Calculated properties

compound & space group & case & method & volume [Å³ per atom] \\
\hline
NaLiBeS2 & Ima2 & - & PET-OMAD-S (machine-learned potential) & 16.5 \\
TiMo3S2Se6 & P3m1 & -3% biaxial strain in the (0001) plane & r2SCAN+D3(BJ) & 19.2 \\